DFT results

According to r²SCAN, SnGeAs2 (Ima2) has a rigidity modulus of 32.3 GPa, an elastic modulus of 83.1 GPa, a Poisson's coefficient ν of 0.29, a density of 6.22 g/cm³, a modulus of hydrostatic compression of 61.8 GPa and an A^U of 3.2. At the r²SCAN level, Al3RhRu2Sc3 (P-62m) shows a density of states at the Fermi level of 0.72 per eV per atom. According to r²SCAN, Pt12Rh3Mo (P4/mmm) has a ρλ along the worst axis of 12.9 ×10⁻¹⁶ Ω m² and a spin polarization of the current of -7 %. At the r²SCAN level, Ga2In3Sr3 (Cmcm) shows a bare Drude plasma energy of 2.64 eV, a smallest principal value of unscreened ħω_p of 2.04 eV, a lowest-energy plasmon of 11.05 eV, a solar-weighted absorptance of an optically thick sample of 44 %, a luminous transmittance T_lum for a 10 nm thin film of 16 % and a width of the photon-energy range with hyperbolic dispersion of 0.00 eV.